DFT results

pristine (100) face of TiC, ordered monolayer of the amine C12H27N (R-NH2 → RNH2*, R = dodecyl), molecular coverage 4.29 nm⁻², 2 per periodic cell by optB88-vdW on rev-vdW-DF2 geometries (remark: not checked against measurements) -> ΔE_rxn per molecule (vs uncoated surface + gas, negative if favourable) -2.17 eV
hydroxylated rutile SnO2(110), with 4.7 terminal OH and 4.7 bridging OH per nm², ordered monolayer of the silanetriol C4H12O3Si (O-H* + R-Si(OH)3 → O-Si(OH)2R* + H2O, R = butyl), 4.66 molecules per nm², 2 per cell by BEEF-vdW on rev-vdW-DF2 geometries (remark: not checked against measurements; sensitive to the slab's thickness; the silanes aren't cross-linked; includes a rearrangement of the surface) -> ΔE_rxn per molecule (vs uncoated surface + gas, negative if favourable) -0.05 eV
bare Ag(111) substrate, ordered monolayer of the phosphonic acid C10H6F17O3P (R-PO(OH)2 → RPO3* + H2, R = 1H,1H,2H,2H-perfluorodecyl), molecular coverage 2.32 nm⁻², 1 per periodic cell by rev-vdW-DF2 (remark: not checked against measurements) -> ΔE_rxn per molecule (vs uncoated surface + gas, negative if favourable) -0.46 eV, SAM formation energy per area vs the unfunctionalized surface and gas-phase precursor (favorable when negative) -1.1 eV/nm², work function Φ of the uncoated substrate 4.77 eV
rutile TiO2, clean (110) surface, ordered monolayer of the thiol C6H6S (R-SH → RS* + H*, R = phenyl, H* on a surface anion), molecular coverage 2.61 nm⁻², 1 per periodic cell by optB88-vdW on rev-vdW-DF2 geometries (remark: not checked against measurements; sensitive to the slab's thickness) -> ΔE_rxn per molecule (vs uncoated surface + gas, negative if favourable) -1.30 eV
bare Pt(111) substrate, ordered monolayer of the alkyne C6H10 (R-C≡CH → RCC* + ½ H2, R = butyl), molecular coverage 3.75 nm⁻², 1 per periodic cell by r²SCAN+rVV10 on rev-vdW-DF2 geometries (remark: not checked against measurements) -> ΔE_rxn per molecule (vs uncoated surface + gas, negative if favourable) -1.79 eV, work function Φ of the uncoated substrate 5.85 eV
bare NiAl(110), ordered monolayer of the carboxylic acid C13H23F3O2 (R-COOH → RCOO* + ½ H2, R = 12,12,12-trifluorododecyl), 4.33 molecules per nm², 1 per cell by BEEF-vdW on rev-vdW-DF2 geometries (remark: not checked against measurements) -> ΔE_rxn per molecule (vs uncoated surface + gas, negative if favourable) -2.23 eV, work function Φ of the uncoated substrate 4.93 eV
clean hexagonal La2O3(0001), ordered monolayer of the phosphonic acid C12H27O3P (R-PO(OH)2 → RPO3H* + H*, R = dodecyl, H* on a surface anion), molecular coverage 3.74 nm⁻², 2 per periodic cell by BEEF-vdW on rev-vdW-DF2 geometries (remark: not checked against measurements; protons moved, so the layer isn't quite the equation's product; includes a rearrangement of the surface) -> ΔE_rxn per molecule (vs uncoated surface + gas, negative if favourable) -3.67 eV
rutile GeO2, clean (110) surface, ordered monolayer of the sulfonic acid C10H5F17O3S (R-SO3H → RSO3* + H*, R = 1H,1H,2H,2H-perfluorodecyl, H* on a surface anion), molecular coverage 2.24 nm⁻², 2 per periodic cell by BEEF-vdW on rev-vdW-DF2 geometries (remark: not checked against measurements; sensitive to the slab's thickness) -> ΔE_rxn per molecule (vs uncoated surface + gas, negative if favourable) -2.59 eV
bare Ni(111) substrate, ordered monolayer of C6H6O (R-OH → RO* + ½ H2, R = phenyl), molecular coverage 3.85 nm⁻², 2 per periodic cell by BEEF-vdW on rev-vdW-DF2 geometries (remark: not checked against measurements; a ring has leant over, and binds through its carbons) -> ΔE_rxn per molecule (vs uncoated surface + gas, negative if favourable) -0.37 eV
bare Cu(100) substrate, ordered monolayer of the thiol C6HF5S (R-SH → RS* + ½ H2, R = pentafluorophenyl), molecular coverage 3.94 nm⁻², 2 per periodic cell by r²SCAN+rVV10 on rev-vdW-DF2 geometries (remark: not checked against measurements; without the metal adatoms that real thiolates bind) -> ΔE_rxn per molecule (vs uncoated surface + gas, negative if favourable) -2.18 eV
bare Al(111) substrate, ordered monolayer of the thiol C11H22S (R-SH → RS* + ½ H2, R = undec-10-enyl), molecular coverage 4.84 nm⁻², 1 per periodic cell by rev-vdW-DF2 (remark: not checked against measurements; a thicker slab binds a little more weakly) -> ΔE_rxn per molecule (vs uncoated surface + gas, negative if favourable) -1.95 eV, SAM formation energy per area vs the unfunctionalized surface and gas-phase precursor (favorable when negative) -9.4 eV/nm²
bare CoSi2(111), ending in a Si-Co-Si trilayer, ordered monolayer of the amine C12H27N (R-NH2 → RNH2*, R = dodecyl), molecular coverage 3.28 nm⁻², 2 per periodic cell by BEEF-vdW on rev-vdW-DF2 geometries (remark: not checked against measurements) -> ΔE_rxn per molecule (vs uncoated surface + gas, negative if favourable) -1.28 eV, work function Φ of the uncoated substrate 5.37 eV
bare Ru(10-10), ordered monolayer of the thiol C12H26S (R-SH → RS* + ½ H2, R = dodecyl), 4.36 molecules per nm², 1 per cell by optB88-vdW on rev-vdW-DF2 geometries (remark: not checked against measurements) -> ΔE_rxn per molecule (vs uncoated surface + gas, negative if favourable) -3.72 eV
(0001) face of beta-Si3N4 covered with 6.0 OH and 6.0 NH per nm², ordered monolayer of the aminosilane C15H36N2Si (O-H* + R-SiMe2(NMe2) → O-SiMe2R* + HNMe2, R = 11-aminoundecyl), molecular coverage 2 nm⁻², 1 per periodic cell by r²SCAN+rVV10 on rev-vdW-DF2 geometries (remark: not checked against measurements; the uncoated surface has a lower, rebuilt form) -> ΔE_rxn per molecule (vs uncoated surface + gas, negative if favourable) -1.67 eV
bare wurtzite ZnO(10-10), ordered monolayer of the phosphonic acid C6H2F5O3P (R-PO(OH)2 → RPO3H* + H*, R = pentafluorophenyl, H* on a surface anion), 2.39 molecules per nm², 2 per cell by BEEF-vdW on rev-vdW-DF2 geometries (remark: not checked against measurements; protons moved, so the layer isn't quite the equation's product) -> ΔE_rxn per molecule (vs uncoated surface + gas, negative if favourable) -3.30 eV
bare Ir(111) substrate, ordered monolayer of the amine C12H27N (R-NH2 → RNH2*, R = dodecyl), molecular coverage 5.24 nm⁻², 1 per periodic cell by BEEF-vdW on rev-vdW-DF2 geometries (remark: not checked against measurements; a thicker slab probably binds a little more strongly) -> ΔE_rxn per molecule (vs uncoated surface + gas, negative if favourable) -1.43 eV